Simulation summary

When the reaction H* + H* → H2(g) (recombinative desorption) at the two atoms of one dimer (Si-H and Sn-H) on H-covered Si(001)-2×1 (2.36 nm² cell) is calculated with transition-state theory on RPBE//r2SCAN+rVV10 (remark: r2SCAN+rVV10 missed its lab check on barriers; a higher saddle may lie on the way; the surface rearranged as it relaxed), the log10 of the rate constant of crossing the barrier in s⁻¹ (400 °C) is 1.2, the log10 of the rate constant of crossing the barrier in s⁻¹ (600 °C) is 4.0, the log10 of the rate constant of crossing the barrier in s⁻¹ (800 °C) is 5.8 and the log10 of the rate constant of crossing the barrier in s⁻¹ (1000 °C) is 7.0. When the reaction GaCH3(g) + H* → GaH(CH3)* (insertion in a surface bond) at a surface Si atom on Si(110) with hydrogen termination (simulation cell of area 1.25 nm²) is calculated with transition-state theory on HSE06-D3(BJ)//r2SCAN+rVV10 (remark: not checked against measurements), the log10 of the rate constant of crossing the barrier in s⁻¹ (from the adsorbed state, 800 °C) is 9.0 and the log10 of the rate constant of crossing the barrier in s⁻¹ (from the adsorbed state, 1000 °C) is 9.4. We ran transition-state theory on HSE06-D3(BJ)//r2SCAN+rVV10 on the reaction Cl* + H* → HCl(g) (recombinative desorption) at the two atoms of one dimer (Si-Cl and Si-H) on otherwise uncovered Si₀.₂₅Ge₀.₇₅(001)-2×1, commensurate with the silicon lattice at −3.0% strain (surface supercell of 2.36 nm²) (remark: r2SCAN+rVV10 missed its lab check on barriers; one random arrangement of the alloy; the products lie above the transition state; the saddle may be that of another motion) and found that its log10 of the rate constant of crossing the barrier in s⁻¹ (300 °C) is -6.6, its log10 of the rate constant of crossing the barrier in s⁻¹ (400 °C) is -3.4 and its log10 of the rate constant of crossing the barrier in s⁻¹ (500 °C) is -1.1. When the ligand transfer O* + BF3 → O-BF2* + F*, which hands F to a top Hf atom (originally bonded to 6 O) on clean m-HfO₂(-111) (cell area 1.31 nm²) is calculated with transition-state theory on ωB97M-V//r2SCAN+rVV10 (remark: not checked against measurements; a higher saddle may lie on the way; the saddle covers only a later part of the step), the log10 of the rate constant of crossing the barrier in s⁻¹ (from the adsorbed state, 150 °C) is 8.1, the log10 of the rate constant of crossing the barrier in s⁻¹ (from the adsorbed state, 250 °C) is 9.1 and the log10 of the rate constant of crossing the barrier in s⁻¹ (from the adsorbed state, 350 °C) is 9.8. We ran transition-state theory on rev-vdW-DF2//r2SCAN+rVV10 on the reaction PH3(g) → PH2* + H* (dissociative adsorption) at the two atoms of one dimer (bare Si and bare Si) on clean Si(001)-2×1 with one As atom at the nearest top-layer site of the same type, not bonded to the site (surface supercell of 2.36 nm²) (remark: r2SCAN+rVV10 missed its lab check on barriers; the adsorbed state is at another site) and found that its log10 of the rate constant of crossing the barrier in s⁻¹ (from the adsorbed state, 400 °C) is 7.6, its log10 of the rate constant of crossing the barrier in s⁻¹ (from the adsorbed state, 600 °C) is 8.7, its log10 of the rate constant of crossing the barrier in s⁻¹ (from the adsorbed state, 800 °C) is 9.4 and its log10 of the rate constant of crossing the barrier in s⁻¹ (from the adsorbed state, 1000 °C) is 9.9. When the etch step (*N)2(*NH)SiF + HF(g) + HF(g) → (*N)(*NH)SiF2 + *NH + HF(g) (HF breaking the Si-N back bond (to *N), with a second HF as the proton's relay) on (0001) surface of β-Si₃N₄ terminated by OH (6.0 nm⁻²) and NH (6.0 nm⁻²) (in-plane cell area of 1.50 nm²) is calculated with transition-state theory on rev-vdW-DF2//r2SCAN+rVV10 (remark: r2SCAN+rVV10 missed its lab check on barriers; the surface is metastable, as it has a lower form), the log10 of the rate constant of crossing the barrier in s⁻¹ (from the adsorbed state, 25 °C) is -3.5, the log10 of the rate constant of crossing the barrier in s⁻¹ (from the adsorbed state, 250 °C) is 3.1 and the log10 of the rate constant of crossing the barrier in s⁻¹ (from the adsorbed state, 600 °C) is 6.6. When the reaction Zn (adatom) + Ga (top layer) → Zn (top layer) + Ga (adatom) (an adatom's exchange into the top layer) on clean GaSb(110) (1.58 nm² cell) is calculated with transition-state theory on HSE06-D3(BJ)//r2SCAN+rVV10 (remark: not checked against measurements), the log10 of the rate constant of crossing the barrier in s⁻¹ (400 °C) is 5.8, the log10 of the rate constant of crossing the barrier in s⁻¹ (550 °C) is 7.1 and the log10 of the rate constant of crossing the barrier in s⁻¹ (700 °C) is 8.0. We ran transition-state theory on ωB97M-V//r2SCAN+rVV10 on the reaction O-H* + WF6 → O-WF5* + HF (first ligand exchange) on hydroxylated wurtzite ZnO(0001) surface with a bridging OH density of 5.6 nm⁻² (surface supercell of 1.08 nm²) (remark: r2SCAN+rVV10 missed its lab check on barriers; a higher saddle may lie on the way; a more strongly bound state lies off this path; other bonds change too; the polar slab has an unscreened field) and found that its log10 of the rate constant of crossing the barrier in s⁻¹ (from the adsorbed state, 100 °C) is -10.5, its log10 of the rate constant of crossing the barrier in s⁻¹ (from the adsorbed state, 200 °C) is -5.8, its log10 of the rate constant of crossing the barrier in s⁻¹ (from the adsorbed state, 300 °C) is -2.8 and its log10 of the rate constant of crossing the barrier in s⁻¹ (from the adsorbed state, 400 °C) is -0.6. We ran transition-state theory on rev-vdW-DF2//r2SCAN+rVV10 on the reaction OH* + aniline → NHPh* + H2O (surface group's replacement) on hydroxylated monoclinic ZrO₂(-111) with 4.5 bridging OH/nm² (surface supercell of 1.33 nm²) (remark: not checked against measurements; the barrier may be largely the molecule's release from another site; the product isn't quite the equation's; the products lie above the transition state) and found that its log10 of the rate constant of crossing the barrier in s⁻¹ (from the adsorbed state, 100 °C) is 10.4, its log10 of the rate constant of crossing the barrier in s⁻¹ (from the adsorbed state, 200 °C) is 10.9, its log10 of the rate constant of crossing the barrier in s⁻¹ (from the adsorbed state, 300 °C) is 11.1 and its log10 of the rate constant of crossing the barrier in s⁻¹ (from the adsorbed state, 400 °C) is 11.3. We ran transition-state theory on HSE06-D3(BJ)//r2SCAN+rVV10 on the reaction O-H* + B2H6 → O-B2H5* + H2 (first ligand exchange) on hydroxylated α-cristobalite SiO₂(101) with 4.9 single silanols per nm² (surface supercell of 1.63 nm²) (remark: r2SCAN+rVV10 missed its lab check on barriers; a lower path may exist; other bonds change too) and found that its log10 of the rate constant of crossing the barrier in s⁻¹ (from the adsorbed state, 300 °C) is 3.4 and its log10 of the rate constant of crossing the barrier in s⁻¹ (from the adsorbed state, 400 °C) is 4.6. We ran transition-state theory on rev-vdW-DF2//r2SCAN+rVV10 on the reaction O-H* + AlBr3 → O-AlBr2* + HBr (first ligand exchange) on (0001)-oriented α-Al₂O₃ with a hydroxylated surface, 15.3 bridge-bonded OH per nm² (surface supercell of 1.37 nm²) (remark: r2SCAN+rVV10 missed its lab check on barriers; the products lie above the transition state) and found that its log10 of the rate constant of crossing the barrier in s⁻¹ (from the adsorbed state, 100 °C) is 0.3, its log10 of the rate constant of crossing the barrier in s⁻¹ (from the adsorbed state, 200 °C) is 3.0, its log10 of the rate constant of crossing the barrier in s⁻¹ (from the adsorbed state, 300 °C) is 4.8 and its log10 of the rate constant of crossing the barrier in s⁻¹ (from the adsorbed state, 400 °C) is 6.1. When the etch step (*Si)GeH3 + *Si-H → *Si + *Si + GeH4(g) (GeH4 leaving, with a neighbour's H; once the site has reacted with 2 H2) on H-terminated Si₀.₅Ge₀.₅(100)-(2×1) with one H per dimer atom (Ge center with bond distances of 1.53, 1.53 and 1.54 Å to H and 2.39 Å to Si before reaction, 2.39 Å bond cleaved, 1.22 nm² simulation cell) is calculated with transition-state theory on rev-vdW-DF2//r2SCAN+rVV10 (remark: r2SCAN+rVV10 missed its lab check on barriers; one random arrangement of the alloy), the log10 of the rate constant of crossing the barrier in s⁻¹ (25 °C) is -18.8, the log10 of the rate constant of crossing the barrier in s⁻¹ (250 °C) is -4.8 and the log10 of the rate constant of crossing the barrier in s⁻¹ (600 °C) is 2.8. When the reaction SiH3* → SiH2* + H* (decomposition of an adsorbed fragment; the group's H moves to a surface Si atom that is three or more bonds from its site, and its Si atom bonds to a surface Si atom that is two bonds from its site) at the two atoms of one dimer (Si-SiH3 and Si-H) on otherwise clean Si(001)-2×1, with one C atom just under the site (2.36 nm² cell) is calculated with transition-state theory on rev-vdW-DF2//r2SCAN+rVV10 (remark: r2SCAN+rVV10 missed its lab check on barriers; a state with two lone dangling bonds may have a lower, spin-polarized form; the path was followed in a higher electronic state), the log10 of the rate constant of crossing the barrier in s⁻¹ (400 °C) is 5.8, the log10 of the rate constant of crossing the barrier in s⁻¹ (600 °C) is 7.2, the log10 of the rate constant of crossing the barrier in s⁻¹ (800 °C) is 8.1 and the log10 of the rate constant of crossing the barrier in s⁻¹ (1000 °C) is 8.7. We ran transition-state theory on r2SCAN+rVV10 on the etch step *CoCl + *Cl → CoCl2(g) (the Co is an adatom, and takes Cl from the terrace) on Co(0001) with 1.2×10¹⁴ Cl/cm² on its terrace (cell area 0.84 nm²) (remark: not checked against measurements; a higher saddle may lie on the way; the products lie above the transition state) and found that its log10 of the rate constant of crossing the barrier in s⁻¹ (25 °C) is 7.6, its log10 of the rate constant of crossing the barrier in s⁻¹ (250 °C) is 9.8 and its log10 of the rate constant of crossing the barrier in s⁻¹ (600 °C) is 11.0. When the ligand transfer O* + Htfac → O-H* + tfac* (tfac = trifluoroacetylacetonate), which hands tfac to a top Mo atom (originally bonded to 6 O) on pristine α-MoO₃(010) (cell area 1.29 nm²) is calculated with transition-state theory on rev-vdW-DF2//r2SCAN+rVV10 (remark: not checked against measurements; a lower path may exist; the slab may be too thin), the log10 of the rate constant of crossing the barrier in s⁻¹ (from the adsorbed state, 150 °C) is -5.0, the log10 of the rate constant of crossing the barrier in s⁻¹ (from the adsorbed state, 250 °C) is -1.7 and the log10 of the rate constant of crossing the barrier in s⁻¹ (from the adsorbed state, 350 °C) is 0.5. We ran transition-state theory on rev-vdW-DF2//r2SCAN+rVV10 on the reaction BH3 → BH2* + H* (dissociative adsorption) on adsorbate-free W(110) (surface supercell of 1.13 nm²) (remark: r2SCAN+rVV10 missed its lab check on barriers) and found that its log10 of the rate constant of crossing the barrier in s⁻¹ (from the adsorbed state, 100 °C) is 9.1, its log10 of the rate constant of crossing the barrier in s⁻¹ (from the adsorbed state, 200 °C) is 10.1, its log10 of the rate constant of crossing the barrier in s⁻¹ (from the adsorbed state, 300 °C) is 10.7 and its log10 of the rate constant of crossing the barrier in s⁻¹ (from the adsorbed state, 400 °C) is 11.2. We ran transition-state theory on rev-vdW-DF2//r2SCAN+rVV10 on the ligand transfer F* + Sn(acac)2 → acac* + SnF(acac), which hands acac to a top In atom (originally bonded to 3 O and 3 F) on F-terminated bixbyite In₂O₃(111) (3.4 F nm⁻²) (cell area 1.78 nm²) (remark: r2SCAN+rVV10 missed its lab check on barriers; a higher saddle may lie on the way; a lower path may exist; the barrier may be largely the molecule's release from another site; the products lie above the transition state) and found that its log10 of the rate constant of crossing the barrier in s⁻¹ (from the adsorbed state, 150 °C) is 2.4, its log10 of the rate constant of crossing the barrier in s⁻¹ (from the adsorbed state, 250 °C) is 4.4 and its log10 of the rate constant of crossing the barrier in s⁻¹ (from the adsorbed state, 350 °C) is 5.8. When the reaction O-H* + InEt3 → O-InEt2* + C2H6 (first ligand exchange) on β-Ga₂O₃(010), hydroxylated, terminal OH 5.8 nm⁻², bridging OH 5.8 nm⁻² (surface supercell of 1.37 nm²) is calculated with transition-state theory on rev-vdW-DF2//r2SCAN+rVV10 (remark: r2SCAN+rVV10 missed its lab check on barriers), the log10 of the rate constant of crossing the barrier in s⁻¹ (from the adsorbed state, 100 °C) is 6.4, the log10 of the rate constant of crossing the barrier in s⁻¹ (from the adsorbed state, 200 °C) is 7.6, the log10 of the rate constant of crossing the barrier in s⁻¹ (from the adsorbed state, 300 °C) is 8.4 and the log10 of the rate constant of crossing the barrier in s⁻¹ (from the adsorbed state, 400 °C) is 8.9. When the reaction H* + H* → H2(g) (recombinative desorption) at the two atoms of one dimer (Si-H and Ge-H) on H-covered Si0.75Ge0.25(001)-2×1, strained to the lattice of Si (−1.0%) (2.36 nm² cell) is calculated with transition-state theory on ωB97M-V//r2SCAN+rVV10 (remark: r2SCAN+rVV10 missed its lab check on barriers; a higher saddle may lie on the way; one random arrangement of the alloy; other bonds change too; the surface rearranged as it relaxed), the log10 of the rate constant of crossing the barrier in s⁻¹ (400 °C) is -5.0, the log10 of the rate constant of crossing the barrier in s⁻¹ (600 °C) is -0.7, the log10 of the rate constant of crossing the barrier in s⁻¹ (800 °C) is 1.9 and the log10 of the rate constant of crossing the barrier in s⁻¹ (1000 °C) is 3.8. We ran transition-state theory on ωB97M-V//r2SCAN+rVV10 on the etch step *OH + *OH → *O + H2O(g) (H2O forming from OH and a neighbouring OH; once the site has reacted with 2 HBr) on bare rutile TiO2(110) (1.15 nm² cell) (remark: not checked against measurements; sensitive to the slab's thickness; the initial surface may have a lower form; the products lie above the transition state) and found that its log10 of the rate constant of crossing the barrier in s⁻¹ (25 °C) is -13.7, its log10 of the rate constant of crossing the barrier in s⁻¹ (250 °C) is -2.2 and its log10 of the rate constant of crossing the barrier in s⁻¹ (600 °C) is 3.9. We ran transition-state theory on rev-vdW-DF2//r2SCAN+rVV10 on the reaction PH3(g) → PH2* + H* (dissociative adsorption; PH2 goes to the Si atom and H to the P atom) at the two atoms of one dimer (bare Si and bare P) on clean Si(001)-2×1 (2.36 nm² cell) (remark: r2SCAN+rVV10 missed its lab check on barriers; a lower path may exist; the adsorbed state is at another site) and found that its log10 of the rate constant of crossing the barrier in s⁻¹ (from the adsorbed state, 400 °C) is 5.9, its log10 of the rate constant of crossing the barrier in s⁻¹ (from the adsorbed state, 600 °C) is 7.5, its log10 of the rate constant of crossing the barrier in s⁻¹ (from the adsorbed state, 800 °C) is 8.5 and its log10 of the rate constant of crossing the barrier in s⁻¹ (from the adsorbed state, 1000 °C) is 9.1. When the reaction CH3* + H* → CH4(g) (recombinative desorption) at two top atoms that surface each other across a trough (Ga-CH3 and N-H) on otherwise uncovered (10-10) surface of GaN (surface supercell of 1.32 nm²) is calculated with transition-state theory on HSE06-D3(BJ)//r2SCAN+rVV10 (remark: r2SCAN+rVV10 missed its lab check on barriers), the log10 of the rate constant of crossing the barrier in s⁻¹ (700 °C) is 5.5, the log10 of the rate constant of crossing the barrier in s⁻¹ (900 °C) is 6.8 and the log10 of the rate constant of crossing the barrier in s⁻¹ (1100 °C) is 7.7. We ran transition-state theory on rev-vdW-DF2//r2SCAN+rVV10 on the reaction H* + H* → H2(g) (recombinative desorption) at neighbouring atoms of two dimers in one row (Ge-H and Ge-H) on otherwise clean Ge(001)-2×1, with one C atom as the first atom's partner in its dimer (2.56 nm² cell) (remark: r2SCAN+rVV10 missed its lab check on barriers; a spin crossing wasn't calculated; its electronic state is in doubt) and found that its log10 of the rate constant of crossing the barrier in s⁻¹ (300 °C) is 2.1, its log10 of the rate constant of crossing the barrier in s⁻¹ (400 °C) is 3.8 and its log10 of the rate constant of crossing the barrier in s⁻¹ (500 °C) is 5.0. We ran transition-state theory on rev-vdW-DF2//r2SCAN+rVV10 on the etch step *IrF3 + *F → IrF4(g) (the Ir is an adatom, and takes F from the terrace) on Ir(111) with 1.0×10¹⁴ F/cm² on its terrace (cell area 1.02 nm²) (remark: not checked against measurements; a higher saddle may lie on the way; a structure isn't fully relaxed; the products lie above the transition state) and found that its log10 of the rate constant of crossing the barrier in s⁻¹ (25 °C) is -1.1, its log10 of the rate constant of crossing the barrier in s⁻¹ (250 °C) is 4.7 and its log10 of the rate constant of crossing the barrier in s⁻¹ (600 °C) is 7.8. When the etch step *AlCl2 + *Cl → AlCl3(g) (the Al is an adatom, and takes Cl from the terrace) on RuAl(110) with 4.0 Cl per nm² on the terrace (cell area 1.00 nm²) is calculated with transition-state theory on r2SCAN+rVV10 (remark: not checked against measurements; its electronic state is in doubt; r2SCAN+rVV10's magnetism here may be an artefact; the products lie above the transition state), the log10 of the rate constant of crossing the barrier in s⁻¹ (25 °C) is 7.9, the log10 of the rate constant of crossing the barrier in s⁻¹ (250 °C) is 10.0 and the log10 of the rate constant of crossing the barrier in s⁻¹ (600 °C) is 11.1. When the ligand transfer F* + Al(CH3)3 → CH3* + AlF(CH3)2, which hands CH3 to a top Hf atom (originally bonded to 6 F) on HfF₄(100) surface (cell area 1.52 nm²) is calculated with transition-state theory on HSE06-D3(BJ)//r2SCAN+rVV10 (remark: r2SCAN+rVV10 missed its lab check on barriers; a higher saddle may lie on the way; the products lie above the transition state), the log10 of the rate constant of crossing the barrier in s⁻¹ (from the adsorbed state, 150 °C) is 10.8, the log10 of the rate constant of crossing the barrier in s⁻¹ (from the adsorbed state, 250 °C) is 11.2 and the log10 of the rate constant of crossing the barrier in s⁻¹ (from the adsorbed state, 350 °C) is 11.4.